Relaxed structures from a DFT study of Sb on S's site in free-standing monolayer 1T-ZrS2

They can include metastable forms and reference structures, such as a clean host or a free molecule. Learned potentials proposed many of the starting structures, and made any amorphous part.

A slab (S71SbZr36, net moment 1 μB), relaxed in HSE06:
108
Lattice="22.0655 0 0 -11.0328 19.1093 0 0 0 19" pbc="T T F"
S 20.207 1.047 7.764
S 1.843 1.063 7.787
S 5.535 1.067 7.839
S 16.524 1.058 7.815
S 0.006 4.244 7.778
S 3.764 4.291 7.804
S 18.35 4.265 7.809
S -1.852 7.428 7.839
S 1.856 7.442 7.819
S -0.001 10.62 7.843
S 5.517 13.784 7.849
S 11.034 16.94 7.818
S 3.662 16.978 7.836
S 7.342 16.966 7.815
S 9.198 1.071 7.874
S 12.853 1.069 7.858
S 7.389 4.258 7.873
S 11.035 4.257 7.887
S 14.692 4.255 7.861
S 9.21 7.439 7.889
S 12.873 7.438 7.891
S 16.551 7.429 7.874
S 5.548 7.451 7.862
S -3.689 10.617 7.862
S 3.691 10.617 7.854
S 7.37 10.613 7.879
S 11.04 10.616 7.892
S 14.707 10.618 7.887
S -5.525 13.798 7.872
S -1.847 13.802 7.861
S 1.836 13.797 7.854
S 9.196 13.781 7.861
S 12.872 13.807 7.885
S -7.364 16.976 7.858
S -3.679 16.987 7.862
S -0.009 16.99 7.863
Zr 1.881 3.211 9.131
Zr 20.2 3.175 9.138
Zr 11.011 19.09 9.145
Zr 0.019 6.377 9.24
Zr 7.332 19.094 9.25
Zr 3.692 0.013 9.259
Zr 7.36 0.006 9.292
Zr 11.031 0.001 9.307
Zr 5.523 3.192 9.287
Zr 9.195 3.19 9.321
Zr 12.872 3.186 9.307
Zr 16.547 3.169 9.265
Zr -3.672 6.364 9.301
Zr 3.689 6.374 9.274
Zr 7.366 6.376 9.309
Zr 11.039 6.371 9.329
Zr 14.714 6.365 9.309
Zr -5.516 9.552 9.309
Zr -1.835 9.551 9.268
Zr 1.847 9.556 9.268
Zr 5.522 9.554 9.305
Zr 9.198 9.559 9.326
Zr 12.873 9.556 9.33
Zr -7.358 12.742 9.318
Zr -3.679 12.739 9.3
Zr -0.002 12.738 9.285
Zr 3.678 12.737 9.292
Zr 7.357 12.741 9.3
Zr 11.03 12.745 9.314
Zr -9.197 15.931 9.318
Zr -5.519 15.93 9.288
Zr -1.842 15.924 9.297
Zr 1.833 15.921 9.283
Zr 5.508 15.916 9.258
Zr 9.179 15.931 9.268
Zr 3.666 19.106 9.261
S 3.672 2.127 10.668
S 7.352 2.121 10.734
S 11.04 2.118 10.744
S 14.721 2.109 10.712
S 18.399 2.109 10.651
S -1.798 5.24 10.666
S 1.837 5.31 10.656
S 5.513 5.311 10.724
S 16.564 5.287 10.72
S -3.659 8.481 10.724
S 0.005 8.476 10.691
S 3.671 8.495 10.716
S 7.355 8.497 10.75
S 14.722 8.488 10.748
S -5.511 11.677 10.741
S -1.835 11.666 10.717
S 1.835 11.669 10.714
S 5.513 11.685 10.731
S 9.191 11.69 10.749
S -7.358 14.881 10.74
S -3.683 14.865 10.728
S -0.001 14.858 10.722
S 3.678 14.866 10.712
S 7.345 14.876 10.71
S 11.017 14.884 10.729
S -1.845 18.046 10.732
S 1.846 18.043 10.718
S 5.514 18.045 10.689
S -9.236 18.118 10.681
S -5.531 18.06 10.713
S 9.182 18.062 10.655
S 9.196 5.312 10.756
S 12.884 5.302 10.75
S 11.038 8.497 10.762
S 12.872 11.687 10.753
Sb 0.069 2.161 11.236

A slab (S71SbZr36, charge -1), relaxed in r2SCAN+rVV10:
108
Lattice="22.0701 0 0 -11.035 19.1132 0 0 0 19" pbc="T T F"
S 9.19 1.056 7.735
S 12.879 1.056 7.735
S 7.35 4.238 7.741
S 11.035 4.24 7.723
S 14.72 4.238 7.741
S 5.505 7.431 7.74
S 9.191 7.43 7.712
S 12.878 7.43 7.712
S 16.563 7.431 7.74
S -3.67 10.617 7.734
S 0 10.614 7.744
S 3.67 10.617 7.734
S 7.349 10.621 7.721
S 11.034 10.623 7.711
S 14.719 10.622 7.721
S -5.514 13.811 7.733
S -1.839 13.804 7.73
S 1.838 13.805 7.731
S 5.513 13.812 7.733
S 9.191 13.814 7.737
S 12.878 13.813 7.736
S -3.683 16.993 7.744
S 0 16.989 7.731
S 3.682 16.992 7.744
S 5.497 1.053 7.778
S 16.571 1.053 7.779
S 3.66 4.237 7.812
S 18.41 4.237 7.811
S -1.821 7.42 7.779
S 1.821 7.42 7.779
S -7.357 17.013 7.776
S 7.358 17.012 7.777
S 11.034 17.011 7.808
S 1.817 1.074 7.89
S 20.252 1.075 7.891
S 0 4.223 7.892
Zr 11.034 6.369 9.149
Zr 9.193 9.558 9.147
Zr 12.875 9.559 9.146
Zr 7.353 0.005 9.192
Zr 11.035 0.002 9.173
Zr 14.717 0.004 9.192
Zr 5.495 3.183 9.206
Zr 9.187 3.185 9.17
Zr 12.88 3.185 9.171
Zr 16.57 3.185 9.208
Zr -3.667 6.353 9.207
Zr 3.669 6.354 9.209
Zr 7.351 6.368 9.162
Zr 14.718 6.369 9.161
Zr -1.842 9.55 9.191
Zr -5.514 9.55 9.168
Zr 1.841 9.551 9.19
Zr 5.514 9.551 9.17
Zr -7.36 12.749 9.168
Zr -3.681 12.741 9.173
Zr -0.001 12.74 9.173
Zr 3.68 12.741 9.173
Zr 7.36 12.75 9.166
Zr 11.034 12.749 9.16
Zr -9.208 15.947 9.198
Zr -5.526 15.928 9.191
Zr -1.843 15.929 9.172
Zr 1.84 15.929 9.173
Zr 5.524 15.929 9.191
Zr 9.205 15.948 9.204
Zr 3.674 0.003 9.278
Zr 18.396 0.004 9.275
Zr 0.001 6.368 9.279
Zr 0.002 0.017 9.355
Zr -1.829 3.179 9.352
Zr 1.824 3.179 9.351
S 7.382 2.122 10.63
S 11.035 2.124 10.609
S 14.687 2.122 10.63
S 5.541 5.323 10.637
S 9.202 5.316 10.602
S 12.866 5.316 10.601
S 16.528 5.323 10.637
S -3.691 8.519 10.629
S 3.69 8.519 10.63
S 7.366 8.498 10.601
S 11.034 8.496 10.587
S 14.703 8.498 10.6
S -5.519 11.68 10.607
S -1.84 11.692 10.618
S 1.84 11.692 10.618
S 5.518 11.681 10.607
S 9.197 11.671 10.599
S 12.871 11.671 10.599
S -7.344 14.844 10.626
S 7.342 14.844 10.627
S 11.036 14.839 10.632
S -3.669 14.859 10.618
S -0.001 14.866 10.612
S 3.669 14.859 10.618
S -1.829 18.046 10.619
S 1.828 18.046 10.619
S 3.759 2.105 10.718
S 18.312 2.105 10.718
S -1.865 5.387 10.718
S 1.862 5.387 10.718
S 0 8.54 10.659
S -9.14 17.989 10.715
S -5.48 18.029 10.658
S 5.479 18.029 10.658
S 9.139 17.99 10.716
Sb 0 2.123 11.289

A slab (S71SbZr36, charge -1, net moment 2 μB), relaxed in r2SCAN+rVV10:
108
Lattice="22.0701 0 0 -11.035 19.1132 0 0 0 19" pbc="T T F"
S 1.845 1.044 7.78
S 20.223 1.044 7.779
S 5.53 1.052 7.785
S 9.203 1.062 7.802
S 12.866 1.063 7.802
S 16.539 1.053 7.786
S 0 4.238 7.762
S 3.737 4.277 7.757
S 7.382 4.262 7.804
S 11.036 4.263 7.814
S 14.689 4.262 7.807
S 18.336 4.276 7.761
S -1.853 7.432 7.805
S 1.851 7.433 7.803
S 5.528 7.444 7.828
S 9.202 7.45 7.84
S 12.87 7.449 7.842
S 16.544 7.442 7.832
S -3.688 10.614 7.832
S -0.001 10.613 7.812
S 3.687 10.615 7.83
S 7.365 10.623 7.847
S 14.707 10.623 7.849
S -5.525 13.792 7.838
S -1.844 13.792 7.823
S 1.842 13.792 7.822
S 5.524 13.792 7.835
S -7.362 16.974 7.824
S -3.678 16.977 7.804
S -0.001 16.982 7.811
S 3.677 16.977 7.803
S 7.36 16.974 7.822
S 11.035 16.974 7.819
S 11.036 10.63 7.863
S 9.201 13.807 7.86
S 12.869 13.809 7.862
Zr 1.885 3.192 9.128
Zr 20.185 3.189 9.131
Zr 3.699 0.005 9.25
Zr 7.365 0.001 9.236
Zr 14.705 0 9.236
Zr 18.37 0.004 9.249
Zr 5.522 3.18 9.229
Zr 16.547 3.18 9.231
Zr 0.002 6.368 9.218
Zr 11.034 19.108 9.197
Zr 11.035 -0.001 9.25
Zr 9.195 3.187 9.25
Zr 12.874 3.186 9.252
Zr 3.688 6.365 9.261
Zr 7.364 6.37 9.263
Zr 11.036 6.372 9.277
Zr 14.708 6.37 9.267
Zr 18.384 6.364 9.265
Zr -1.84 9.548 9.257
Zr 1.84 9.549 9.256
Zr 5.519 9.554 9.284
Zr 9.197 9.56 9.301
Zr 12.873 9.561 9.302
Zr 16.551 9.553 9.287
Zr -7.358 12.746 9.296
Zr -3.679 12.738 9.276
Zr 0 12.735 9.263
Zr 3.678 12.738 9.274
Zr 7.359 12.746 9.294
Zr 11.035 12.752 9.308
Zr -9.192 15.94 9.299
Zr -5.517 15.928 9.259
Zr -1.839 15.923 9.255
Zr 1.837 15.923 9.254
Zr 5.515 15.927 9.258
Zr 9.19 15.942 9.296
S 3.702 2.123 10.653
S 7.361 2.119 10.687
S 11.035 2.118 10.692
S 14.709 2.118 10.688
S 18.37 2.121 10.654
S -1.819 5.272 10.659
S 1.823 5.276 10.657
S 5.519 5.298 10.692
S 9.194 5.302 10.709
S 12.876 5.302 10.71
S 16.552 5.296 10.695
S -3.669 8.482 10.718
S 0.001 8.47 10.686
S 3.67 8.482 10.715
S 7.353 8.486 10.726
S 11.035 8.49 10.742
S 14.717 8.486 10.729
S -5.51 11.681 10.727
S -1.835 11.67 10.706
S 1.835 11.67 10.705
S 5.51 11.681 10.724
S 9.192 11.687 10.744
S 12.878 11.687 10.745
S -7.347 14.881 10.734
S -3.674 14.868 10.706
S 0 14.863 10.704
S 3.673 14.868 10.705
S 7.346 14.88 10.731
S 11.034 14.886 10.741
S -9.201 18.098 10.693
S -5.508 18.06 10.69
S -1.839 18.052 10.689
S 1.838 18.051 10.688
S 5.507 18.059 10.69
S 9.197 18.094 10.692
Sb 0.004 2.223 11.243

A slab (S71SbZr36, charge -1), relaxed in HSE06:
108
Lattice="22.0655 0 0 -11.0328 19.1093 0 0 0 19" pbc="T T F"
S 9.19 1.054 7.737
S 12.878 1.054 7.74
S 7.35 4.237 7.739
S 11.034 4.239 7.724
S 14.717 4.236 7.743
S 5.505 7.431 7.738
S 9.19 7.429 7.712
S 12.876 7.428 7.713
S 16.56 7.429 7.739
S -3.669 10.616 7.733
S 0 10.613 7.744
S 3.67 10.617 7.735
S 7.349 10.621 7.723
S 11.033 10.621 7.712
S 14.716 10.62 7.721
S -5.513 13.809 7.734
S -1.838 13.802 7.732
S 1.839 13.803 7.735
S 5.513 13.811 7.739
S 9.189 13.811 7.741
S 12.876 13.811 7.738
S -3.681 16.989 7.745
S 0.001 16.986 7.735
S 5.495 1.05 7.78
S 16.571 1.05 7.787
S 3.658 4.235 7.811
S 18.407 4.234 7.815
S -1.82 7.418 7.779
S 1.819 7.418 7.778
S -7.357 17.01 7.779
S 3.683 16.989 7.751
S 7.356 17.01 7.786
S 11.031 17.009 7.814
S 1.816 1.073 7.896
S 20.248 1.073 7.9
S -0.001 4.221 7.895
Zr 11.033 6.367 9.142
Zr 9.192 9.556 9.141
Zr 12.874 9.557 9.14
Zr 7.351 0.005 9.187
Zr 11.033 0.002 9.172
Zr 14.716 0.004 9.193
Zr 5.492 3.183 9.198
Zr 9.185 3.184 9.163
Zr 12.878 3.184 9.167
Zr 16.569 3.185 9.204
Zr -3.666 6.351 9.2
Zr 3.668 6.352 9.198
Zr 7.351 6.366 9.152
Zr 14.715 6.368 9.155
Zr -5.513 9.549 9.16
Zr -1.841 9.548 9.184
Zr 1.841 9.549 9.183
Zr 5.513 9.549 9.163
Zr -7.358 12.747 9.162
Zr -3.68 12.739 9.167
Zr 0 12.737 9.168
Zr 3.68 12.739 9.171
Zr 7.359 12.747 9.164
Zr 11.032 12.746 9.154
Zr -9.206 15.944 9.196
Zr -5.524 15.926 9.185
Zr -1.842 15.926 9.168
Zr 1.841 15.926 9.172
Zr 5.524 15.926 9.193
Zr 9.205 15.945 9.202
Zr 3.672 0.003 9.274
Zr 18.395 0.004 9.279
Zr 0.001 6.365 9.271
Zr 0.001 0.022 9.36
Zr -1.823 3.175 9.357
Zr 1.82 3.176 9.353
S 7.381 2.123 10.616
S 11.032 2.124 10.598
S 14.684 2.124 10.621
S 5.54 5.322 10.62
S 9.2 5.315 10.587
S 12.864 5.316 10.589
S 16.526 5.323 10.624
S -3.69 8.518 10.614
S 0 8.538 10.644
S 3.689 8.516 10.614
S 7.365 8.495 10.586
S 11.033 8.493 10.574
S 14.701 8.497 10.586
S -5.517 11.677 10.594
S -1.84 11.689 10.605
S 1.838 11.688 10.606
S 5.517 11.676 10.597
S 9.197 11.668 10.588
S 12.87 11.668 10.586
S -7.341 14.84 10.614
S 7.342 14.839 10.62
S 11.035 14.835 10.623
S -3.668 14.856 10.606
S -0.001 14.862 10.602
S 3.667 14.855 10.611
S -5.478 18.025 10.646
S -1.83 18.042 10.608
S 1.827 18.042 10.611
S 3.76 2.107 10.706
S 18.306 2.108 10.711
S -1.865 5.39 10.706
S 1.865 5.388 10.704
S -9.137 17.983 10.707
S 5.478 18.025 10.653
S 9.139 17.983 10.711
Sb 0.002 2.123 11.288

A slab (S71SbZr36, charge -2, net moment 1 μB), relaxed in r2SCAN+rVV10:
108
Lattice="22.0701 0 0 -11.035 19.1132 0 0 0 19" pbc="T T F"
S 9.191 1.054 7.73
S 12.877 1.054 7.73
S 7.35 4.238 7.735
S 11.034 4.24 7.713
S 14.718 4.238 7.735
S 5.506 7.431 7.735
S 9.19 7.429 7.71
S 12.877 7.429 7.71
S 16.561 7.431 7.735
S -3.672 10.617 7.73
S -0.001 10.613 7.731
S 3.67 10.617 7.73
S 7.35 10.62 7.713
S 11.034 10.623 7.71
S 14.717 10.62 7.712
S -5.515 13.809 7.73
S -1.841 13.803 7.725
S 1.839 13.803 7.726
S 5.513 13.81 7.73
S 9.19 13.812 7.735
S 12.877 13.812 7.735
S -3.683 16.991 7.731
S -0.001 16.989 7.726
S 3.681 16.991 7.731
S 5.496 1.052 7.772
S 16.571 1.051 7.772
S 3.661 4.237 7.798
S 18.406 4.237 7.798
S -1.823 7.419 7.772
S 1.82 7.419 7.772
S -7.36 17.01 7.772
S 7.358 17.01 7.772
S 11.034 17.006 7.798
S 1.816 1.074 7.883
S 20.251 1.074 7.883
S -0.001 4.221 7.883
Zr 11.034 6.367 9.149
Zr 9.193 9.557 9.149
Zr 12.875 9.557 9.149
Zr 7.352 0.003 9.188
Zr 11.033 0 9.172
Zr 14.714 0.003 9.187
Zr 5.496 3.185 9.203
Zr 9.188 3.184 9.168
Zr 12.879 3.184 9.168
Zr 16.57 3.185 9.203
Zr -3.669 6.353 9.203
Zr 3.668 6.353 9.202
Zr 7.352 6.368 9.16
Zr 14.716 6.368 9.16
Zr -5.515 9.55 9.167
Zr -1.843 9.551 9.187
Zr 1.84 9.551 9.187
Zr 5.513 9.551 9.168
Zr -7.361 12.747 9.167
Zr -3.682 12.74 9.172
Zr -0.002 12.74 9.169
Zr 3.678 12.74 9.172
Zr 7.359 12.748 9.167
Zr 11.034 12.747 9.16
Zr -9.206 15.945 9.203
Zr -5.525 15.927 9.187
Zr -1.843 15.927 9.169
Zr 1.838 15.927 9.169
Zr 5.521 15.926 9.188
Zr 9.205 15.946 9.204
Zr -0.001 0.013 9.346
Zr 3.675 0.002 9.269
Zr 18.392 0 9.269
Zr -1.831 3.177 9.346
Zr 1.825 3.179 9.347
Zr -0.001 6.367 9.269
S 7.382 2.12 10.635
S 11.033 2.123 10.609
S 14.685 2.12 10.635
S 5.538 5.322 10.635
S 9.2 5.315 10.602
S 12.867 5.315 10.602
S 16.528 5.321 10.634
S -3.691 8.518 10.635
S 3.688 8.518 10.634
S 7.363 8.495 10.602
S 11.033 8.494 10.597
S 14.703 8.495 10.602
S -5.519 11.679 10.609
S -1.842 11.691 10.617
S 1.838 11.691 10.618
S 5.516 11.679 10.609
S 9.197 11.671 10.602
S 12.869 11.671 10.601
S -7.343 14.843 10.635
S 7.339 14.843 10.635
S 11.033 14.838 10.635
S -3.671 14.858 10.618
S -0.002 14.865 10.619
S 3.667 14.858 10.618
S -1.831 18.045 10.618
S 1.827 18.045 10.618
S 3.756 2.103 10.713
S 18.311 2.104 10.713
S -1.864 5.387 10.713
S 1.861 5.386 10.713
S -0.002 8.536 10.655
S -9.141 17.991 10.713
S -5.483 18.029 10.655
S 5.479 18.029 10.656
S 9.138 17.991 10.713
Sb -0.002 2.122 11.29

A slab (S71SbZr36, charge +2, net moment 1 μB), relaxed in HSE06:
108
Lattice="22.0655 0 0 -11.0328 19.1093 0 0 0 19" pbc="T T F"
S 1.903 1.099 7.628
S 20.178 1.128 7.675
S 11.066 16.784 7.729
S 5.627 1.124 7.824
S -0.008 4.228 7.833
S 3.806 4.33 7.835
S 18.227 4.363 7.845
S 7.341 16.939 7.834
S 16.487 1.123 7.894
S -7.384 16.926 7.906
S 3.656 16.98 7.922
S 9.225 1.101 7.98
S 12.855 1.109 7.987
S 7.429 4.305 8.007
S -1.886 7.44 8.003
S 1.865 7.431 7.976
S -0.008 10.602 8.012
S 3.693 10.591 8.024
S 9.218 13.717 8.004
S -1.854 13.777 8.009
S 1.832 13.776 7.989
S 5.523 13.753 7.973
S -3.672 16.971 7.95
S -0.005 16.989 7.971
S 11.051 4.297 8.079
S 14.684 4.3 8.063
S 5.547 7.436 8.052
S 9.224 7.45 8.124
S 16.513 7.452 8.106
S -3.714 10.603 8.072
S 7.382 10.582 8.075
S 11.049 10.605 8.148
S 14.686 10.619 8.149
S 12.871 13.734 8.059
S -5.552 13.758 8.054
S 12.871 7.457 8.161
Zr 11.012 19.006 8.754
Zr 1.98 3.236 9.024
Zr 20.012 3.302 9.007
Zr 3.781 0.038 9.072
Zr 7.326 19.092 9.189
Zr 5.59 3.213 9.347
Zr 0.002 6.366 9.334
Zr 12.855 15.83 9.336
Zr 5.499 15.913 9.324
Zr 9.162 15.899 9.301
Zr 3.667 19.093 9.342
Zr 16.468 3.173 9.443
Zr 3.699 6.405 9.448
Zr -1.83 9.564 9.449
Zr 1.834 9.553 9.432
Zr 0.001 12.739 9.442
Zr 3.67 12.732 9.428
Zr 7.342 12.735 9.449
Zr -5.501 15.93 9.388
Zr -1.831 15.919 9.4
Zr 1.833 15.915 9.391
Zr -3.63 19.104 9.361
Zr 0.014 19.106 9.407
Zr 9.215 3.191 9.472
Zr 12.849 3.19 9.487
Zr -3.708 6.437 9.503
Zr 7.376 6.386 9.522
Zr 5.523 9.565 9.489
Zr -3.67 12.746 9.47
Zr 11.038 6.379 9.585
Zr 14.696 6.379 9.58
Zr 9.193 9.55 9.571
Zr 12.866 9.556 9.621
Zr 16.534 9.573 9.551
Zr -7.339 12.732 9.581
Zr 11.004 12.713 9.56
S 9.302 18.159 10.511
S 3.637 2.088 10.611
S 18.524 2.116 10.638
S -9.304 18.341 10.6
S -1.809 5.14 10.709
S 1.809 5.135 10.699
S -5.593 18.125 10.704
S 5.586 18.074 10.716
S 7.323 2.104 10.823
S 0.006 8.415 10.837
S 0.003 14.876 10.844
S 3.701 14.889 10.812
S 7.369 14.93 10.79
S 11.016 14.974 10.825
S 1.865 18.046 10.815
S -1.854 18.055 10.825
S 11.034 2.092 10.893
S 14.739 2.074 10.863
S 5.487 5.254 10.86
S 16.587 5.259 10.916
S -3.641 8.479 10.94
S 3.652 8.462 10.892
S -1.827 11.673 10.888
S 1.839 11.666 10.866
S 5.503 11.697 10.892
S -3.692 14.907 10.854
S -7.395 14.965 10.861
S 9.176 5.278 10.957
S 12.877 5.272 10.983
S 7.327 8.491 10.963
S 11.016 8.494 11.026
S 14.733 8.494 11.016
S -5.489 11.704 10.972
S 9.157 11.718 10.963
S 12.861 11.721 11.007
Sb 0.614 1.348 11.372

A slab (S71SbZr36, charge +2, net moment 1 μB), relaxed in HSE06:
108
Lattice="22.0655 0 0 -11.0328 19.1093 0 0 0 19" pbc="T T F"
S 1.848 0.992 7.627
S -0.076 4.258 7.684
S 3.881 4.322 7.744
S 20.243 1.082 7.831
S 11.031 16.83 7.829
S -7.343 16.856 7.825
S 5.567 1.119 7.917
S 18.205 4.334 7.86
S -1.92 7.457 7.916
S 1.88 7.469 7.853
S -0.001 10.638 7.948
S 16.517 1.102 8.015
S 5.612 7.452 8.032
S -3.723 10.604 8.016
S 3.729 10.632 7.996
S -5.527 13.749 7.999
S 12.865 13.699 8.017
S -1.837 13.802 7.996
S 1.86 13.819 8.013
S 5.55 13.797 8.039
S -3.651 16.989 7.968
S 0.019 17.013 8.035
S 3.686 17.001 8.028
S 7.371 16.962 7.976
S 9.222 1.118 8.082
S 12.867 1.105 8.101
S 7.424 4.283 8.09
S 14.674 4.271 8.138
S 16.49 7.427 8.096
S 7.406 10.604 8.1
S 14.681 10.568 8.108
S 9.211 13.764 8.061
S 11.024 4.268 8.189
S 9.221 7.42 8.187
S 12.853 7.416 8.202
S 11.039 10.573 8.152
Zr 1.924 3.256 8.762
Zr 20.021 3.314 9.011
Zr 11.066 18.96 9.015
Zr -7.33 19 9.07
Zr 0.006 6.402 9.203
Zr 18.4 0.001 9.33
Zr 3.69 6.41 9.32
Zr 1.846 9.575 9.347
Zr 12.889 15.844 9.343
Zr 5.592 3.244 9.355
Zr -1.824 9.571 9.368
Zr -3.661 12.729 9.432
Zr 0.011 12.748 9.418
Zr 3.686 12.75 9.448
Zr -5.483 15.886 9.372
Zr -1.825 15.921 9.424
Zr 5.521 15.93 9.44
Zr 9.179 15.887 9.445
Zr -3.669 19.093 9.406
Zr 16.48 3.176 9.522
Zr -3.703 6.445 9.466
Zr -5.526 9.571 9.521
Zr 5.52 9.567 9.475
Zr -7.344 12.718 9.491
Zr 7.355 12.728 9.504
Zr 11.034 12.713 9.537
Zr 1.846 15.923 9.466
Zr 0.004 19.1 9.499
Zr 3.68 19.097 9.467
Zr 9.212 3.173 9.617
Zr 12.853 3.188 9.588
Zr 7.369 6.405 9.595
Zr 14.702 6.376 9.62
Zr 12.872 9.546 9.619
Zr 9.203 9.556 9.604
Zr 11.035 6.373 9.665
S 1.801 5.155 10.523
S 3.375 2.067 10.605
S -1.757 5.187 10.65
S -9.18 18.101 10.605
S 18.56 2.177 10.714
S 0.019 8.414 10.737
S -5.623 18.076 10.711
S 9.338 18.161 10.692
S 5.412 5.263 10.848
S 3.631 8.444 10.813
S 1.835 11.643 10.835
S -1.819 11.655 10.841
S -7.354 14.906 10.831
S -3.69 14.875 10.844
S 5.601 18.082 10.844
S 7.245 2.103 10.884
S 16.622 5.294 10.943
S -3.613 8.49 10.891
S -5.485 11.696 10.919
S 5.501 11.682 10.912
S -0.004 14.854 10.869
S 3.699 14.871 10.883
S 7.38 14.906 10.897
S 11.071 14.922 10.861
S -1.883 18.038 10.877
S 1.859 18.039 10.912
S 11.029 2.083 11.006
S 14.753 2.094 10.965
S 9.153 5.294 11.046
S 7.305 8.506 10.994
S 14.751 8.508 11.02
S 9.188 11.711 10.984
S 12.893 11.716 10.979
S 12.889 5.286 11.057
S 11.028 8.51 11.064
Sb 0.982 1.973 11.373

A slab (S71SbZr36, charge +1, net moment 2 μB), relaxed in HSE06:
108
Lattice="22.0655 0 0 -11.0328 19.1093 0 0 0 19" pbc="T T F"
S 1.856 1.053 7.718
S 20.213 1.054 7.716
S 0.002 4.265 7.716
S 3.782 4.306 7.802
S 18.286 4.307 7.799
S 11.035 16.868 7.8
S 5.552 1.084 7.869
S 9.207 1.082 7.938
S 12.86 1.082 7.937
S 16.515 1.084 7.865
S 16.524 7.442 7.95
S -1.874 7.452 7.865
S 1.877 7.451 7.866
S -3.7 10.618 7.935
S 0.002 10.627 7.906
S 3.702 10.617 7.936
S -5.526 13.781 7.936
S -1.842 13.8 7.931
S 1.845 13.799 7.931
S 5.529 13.781 7.936
S -7.355 16.945 7.868
S 7.358 16.945 7.866
S -3.668 16.982 7.908
S 0.001 16.992 7.932
S 3.671 16.982 7.907
S 7.378 4.264 7.952
S 11.034 4.265 7.978
S 14.689 4.265 7.95
S 5.544 7.442 7.951
S 9.204 7.437 7.996
S 12.864 7.437 7.996
S 7.372 10.608 7.977
S 11.034 10.607 7.996
S 14.696 10.608 7.976
S 9.2 13.773 7.95
S 12.869 13.774 7.951
Zr 1.92 3.233 9.006
Zr 20.144 3.234 9.003
Zr 11.034 19.014 9.004
Zr 0.001 6.391 9.224
Zr -7.336 19.099 9.227
Zr 7.339 19.1 9.222
Zr 5.543 3.18 9.35
Zr 16.523 3.18 9.346
Zr -3.686 6.397 9.346
Zr 3.688 6.395 9.348
Zr -1.837 9.565 9.325
Zr 1.839 9.565 9.326
Zr -9.175 15.904 9.348
Zr -5.507 15.921 9.327
Zr 5.509 15.921 9.327
Zr 9.177 15.905 9.347
Zr -3.668 19.104 9.329
Zr 3.671 19.104 9.327
Zr 11.034 0 9.371
Zr 9.201 3.189 9.397
Zr 12.865 3.189 9.397
Zr 7.362 6.373 9.412
Zr 11.034 6.373 9.437
Zr 14.706 6.374 9.412
Zr -5.522 9.56 9.395
Zr 5.524 9.559 9.396
Zr 9.197 9.554 9.437
Zr 12.87 9.554 9.437
Zr -7.353 12.732 9.396
Zr -3.675 12.741 9.37
Zr 0.001 12.744 9.357
Zr 3.678 12.741 9.37
Zr 7.356 12.732 9.396
Zr 11.034 12.733 9.412
Zr -1.834 15.923 9.358
Zr 1.837 15.923 9.357
S 3.568 2.133 10.634
S 18.5 2.133 10.63
S -1.791 5.208 10.63
S 1.792 5.209 10.632
S -9.257 18.139 10.632
S 9.259 18.139 10.631
S 0.001 8.441 10.725
S -5.56 18.073 10.727
S 5.564 18.075 10.725
S 7.327 2.109 10.793
S 11.035 2.113 10.823
S 14.743 2.109 10.79
S 5.481 5.288 10.792
S 9.184 5.297 10.849
S 12.884 5.296 10.848
S 16.588 5.288 10.789
S -3.648 8.475 10.789
S 3.651 8.475 10.791
S 7.34 8.491 10.848
S 14.728 8.49 10.848
S -5.506 11.683 10.821
S -1.832 11.662 10.784
S 1.834 11.662 10.785
S 5.508 11.684 10.821
S 9.19 11.694 10.848
S 12.878 11.694 10.848
S -7.356 14.896 10.791
S -3.687 14.876 10.785
S 0.002 14.863 10.792
S 3.69 14.876 10.785
S 7.359 14.897 10.79
S 11.034 14.906 10.79
S -1.854 18.051 10.787
S 1.857 18.051 10.785
S 11.034 8.494 10.871
Sb 0 2.124 11.284
